Calculated properties

TaNb2Ge2 (P4/mbm); DFT-PBEsol; density of states within about 0.4 eV of the Fermi level 0.550 states/eV per atom
Ba2BiNbO6 (C2/m), Zn substituting for Bi, 1 in 4; DFT-PBEsol; substitution energy 0.23 eV
hexagonal CuSrAs (P63/mmc, No. 194), (11-20) face, 8.4 Å film; DFT-HSE06 (remark: doubtful: this k-mesh is coarse for a metal); ionization potential 3.69 eV
triclinic Ni5CoFeHf2 (P-1, No. 2); MACE-MPA-0 (machine-learned potential); shear modulus (Hill average) 72.81 GPa; Young's modulus (Hill average) 191.7 GPa; highest zone-centre vibration of the computed cell 318.3 cm⁻¹; energy of mixing from Hf2FeCo6 and Hf2FeNi6 in the C2/m structure -5.532 meV/atom; Poisson's ratio (Hill average) 0.317; longitudinal speed of sound in a polycrystal 4.998 km/s
TaMoO4 (I41md), (100) surface, 6.9 Å film; DFT-PBEsol; surface energy 1.24 J/m2
wolframite-type magnesium molybdate (P2/c, No. 13), Mo-site vanadium, 1 in 4; DFT-r2SCAN; net spin moment of the cell 1.001 μB; largest spin moment on one atom 0.250 μB
tetragonal InZn2Pt9 (P4/mmm, No. 123), neutral Zn-site vacancy (V_Zn), 24-atom cell, from the pure elements; DFT-PBEsol; formation energy 2.38 eV
orthorhombic SnMgO2 (Aem2, No. 39), neutral Cu at an interstitial site (Cu_i), 32-atom cell, from the pure elements; DFT (LDA) (remark: doubtful: it includes the strain energy of another functional's geometry); formation energy 1.92 eV
hexagonal AlCoCe3S7 (P63, No. 173), neutral F at an interstitial site (F_i), 24-atom cell; MGGAC; density of states within about 0.4 eV of the Fermi level 0.425 states/eV per atom; spin polarisation near the Fermi level 74.82 %; net spin moment of the cell 9.794 μB; largest spin moment on one atom 2.285 μB
tetragonal Zn2NbMg (P4/mmm, No. 123), (110) face, 6.2 Å film; DFT (LDA) (remark: doubtful: it includes the strain energy of another functional's geometry); surface energy 1.70 J/m2
trigonal Ga2Ir2LaSr (P-3m1, No. 164), (11-20) face, 8.6 Å film; vdW-DF-cx; work function 2.65 eV
trigonal AlIn2AsSb2 (P3m1, No. 156), neutral Al on the Sb site (Al_Sb) (site 3 of 4), 36-atom cell; DFT-HSE06; computed gap between filled and empty levels 0.000 eV
monoclinic K2HSBr (P21/m, No. 11), (010) face, 14.4 Å film; DFT-HSE06; distance between the film's outermost nuclei 13.10 Å; shortest distance between two atoms 1.343 Å
tetragonal Zr5Te4 (I4/m, No. 87), Zr-site Mn (Mn_Zr) (12-fold site), 1 in 15; DFT-PBEsol; substitution energy 1.58 eV
triclinic Sr2GeAsSb (P-1, No. 2), Ge-site Ga (Ga_Ge), 1 in 6; vdW-DF2; density of states within about 0.4 eV of the Fermi level 0.187 states/eV per atom
tetragonal Mn6GeSi (P4/mmm, No. 123), neutral Mn-site vacancy (V_Mn) (next to 4 Ge and 8 Mn), 32-atom cell; DFT-r2SCAN; mean outward shift of the defect site's first shell of neighbours -0.021 Å; largest shift of a host atom 0.054 Å
tetragonal Pd4Pt (I4/m, No. 87), (110) face, 13.0 Å film; DFT-PBEsol; density of states within about 0.2 eV of the Fermi level 1.972 states/eV per atom
Ba2AgAuAs2 (P-6m2); DFT-r2SCAN; formation energy -1.02 eV/atom
H8CdCuO4Cl4 (P-1); DD-RSH-CAM; computed gap between filled and empty levels 6.495 eV; largest spin moment on one atom 0.862 μB
monoclinic Cs2HOCl (P21/m, No. 11); DFT-HSE06; computed smallest direct gap 5.220 eV
tetragonal Ga4Pt3RhCa2 (P-4m2, No. 115), neutral C at an interstitial site (C_i), 30-atom cell, from the pure elements; GAM (remark: doubtful: it includes the strain energy of another functional's geometry); formation energy 3.52 eV
cubic AlCu4Sc (F-43m, No. 216), Al-site Ga (Ga_Al), 1 in 4; DFT-PBEsol; density of states within about 0.4 eV of the Fermi level 0.268 states/eV per atom
rhombohedral Pd2Mo (R-3m, No. 166), (11-20) face, 11.0 Å film; OFR2; work function 4.49 eV
monoclinic SnHf2S5Se (Cm, No. 8); rVV10; electron effective mass 0.52 m_e
tetragonal Cr4Mo (I4/m, No. 87), (110) face, 9.1 Å film; DFT (LDA); surface energy 3.91 J/m2
Ca2Au2AsSb (P3m1), (11-20) surface, 6.8 Å film; DFT-HSE06; computed smallest direct gap 1.846 eV
orthorhombic CdAg2SiS2Te2 (Fmm2, No. 42); DFT-HSE06; lattice constant a 8.244 Å; lattice constant b 8.653 Å; lattice constant c 12.07 Å; density 5.212 g/cm³; mean distance to the nearest neighbour 2.411 Å; mean distance from Ag to its 4 nearest neighbours 2.683 Å
orthorhombic BiZr2Y2Sb (Cmcm, No. 63); PET-OMat-S (machine-learned potential); volume 26.0 Å³/atom
trigonal MnBaS2O8 (P321, No. 150), neutral interstitial O (O_i), 36-atom cell; HISS; computed widest gap near the Fermi level 7.393 eV; computed gap between filled and empty levels 7.393 eV; net spin moment of the cell 15 μB; largest spin moment on one atom 4.445 μB
Hf4MoPd (P4/mmm), (101) surface, 9.4 Å film; rev-vdW-DF2; work function 3.51 eV
tetragonal Ag5MgCa4 (P4/mmm, No. 123), Ca-site Sc (Sc_Ca) (8-fold site), 1 in 16; vdW-DF2; density of states within about 0.4 eV of the Fermi level 0.609 states/eV per atom
monoclinic TaVO4 (P21/c, No. 14); DFT-PBEsol; bulk modulus 233 GPa